Calculated properties

## initial TS of Si-N bond breaking in Si(NHSiH₃)₂(NH₂)-NHSiH₃ (silicon nitride cluster model) by HF₂⁻ in the presence of NH₄⁺ in aqueous solution, 3 further explicit waters, etchant at 1 mol/L, its parts already together, associative path; at this point: Si-F forms
ωB97M-V/SMD//B3LYP-D4 results
Si-N Wiberg bond order (bond to the leaving group): 0.72
charge of the central Si in Knizia's intrinsic atomic orbital scheme: 1.75 e
leaving-nitrogen IAO charge: -1.19 e
Si-F Wiberg bond order (forming bond): 0.17

## monoclinic zirconium oxide (space group P2₁/c), titanium-silicon pair (Ti_Zr–Si_Zr), charge +1, spin 1/2, about C1 symmetry, nucleus: O with 1 Si at 1.67 Å and 2 Zr at 2.46 to 2.64 Å, 2.14 Å from the atom with the most spin
r2SCAN on HSE06 geometries results
remark: a lower, rearranged state exists
¹⁷O nuclear quadrupole coupling e²Qq/h: 6.43 MHz
site spin magnetisation (Voronoi-cell integration): 0.401 electrons

## InGaZnO₄ with an amorphous structure, In atom (bonded to 4 O and 1 H; to 5 O without the defect; 1.85 Å from the defect) at an O vacancy holding one H (charge -1; as H on metal; the missing O was bonded to 2 In, 1 Ga and 1 Zn; nearest metals In at 1.8 Å, Zn at 1.9 Å, Ga at 2.3 Å, In at 2.6 Å and Zn at 3.0 Å)
HSE06 on r2SCAN geometries results
remark: such values missed their lab check, which had only other elements; a learned potential made the glass; it may ionize in a larger cell; metals trap two of the electrons, and in HSE06 such forms are almost never as stable as charge +1; the sign means little, as η is near 1
C_Q(¹¹⁵In): 210 MHz

## A-lanthanum(III) oxide, tin on the lanthanum site (Sn_La), M_tot = 0 μ_B at q = +1, M_tot = 1 μ_B at q = 0, metastable state at q = +1
r²SCAN results
remark: one charge is never the lowest (negative U); such values missed their lab check
ΔE_rel at q = +1, initial geometry q = 0: 1.13 eV
Huang–Rhys S of the final charge state +1 after a vertical transition at the geometry of charge state 0: 37
effective phonon energy ħΩ in charge state +1, along the +1/0 configuration coordinate: 25 meV
ΔE_rel at q = 0, initial geometry q = +1: 1.30 eV
Huang–Rhys S of the final charge state 0 after a vertical transition at the geometry of charge state +1: 41
effective phonon energy ħΩ in charge state 0, along the +1/0 configuration coordinate: 27 meV

## MoN (space group Pnma), dissolved La, rich limits set by the pure elements or spontaneous vacancies, ignoring other compounds
r²SCAN results
remark: this method missed its lab check; the perfect host can distort, which makes this less sure; this route is in doubt
equilibrium activation energy for diffusion by the Mo vacancy mechanism, relative to its most stable site (Mo-rich limit): 2.61 eV
equilibrium Ea for Mo-vacancy-assisted diffusion from the ground-state site, N-rich: 1.58 eV

## rutile germanium oxide, ruthenium on the germanium site (Ru_Ge), charge +1, spin 3/2, about D2h symmetry
r2SCAN on HSE06 geometries results
net unpaired spin on all germanium atoms combined: 0.04 electrons
net unpaired spin on all oxygen atoms combined: 0.97 electrons
net unpaired spin on all ruthenium atoms combined: 1.99 electrons

## gaseous Ru(PF3)5, partial pressure 10 Pa in 100 Pa of N₂
unimolecular rate theory on ωB97M-V//PBE0-D3(BJ) results
remark: this method missed its lab check on main-group rates
decadic logarithm of the maximum total rate coefficient for single-step unimolecular decomposition in s⁻¹ at 200 °C: 0.1

## Si₅₂N₅₆H₁₆ supercell representing Si-rich amorphous SiN:H with 13 at% H, reaction Si-H + HBr → Si-Br + H2 of one molecule with one Si-H bond, at one 1.49 Å bond picked as typical, with the attacked Si bonded to 2 H and 2 N, and the leaving H to 1 Si, in the product
r2SCAN+rVV10 results
remark: the glass is a bond-switching model
Bader charge on the attacked Si atom: 2.90 e
AIM charge on the bromine atom from the reactant molecule: -0.70 e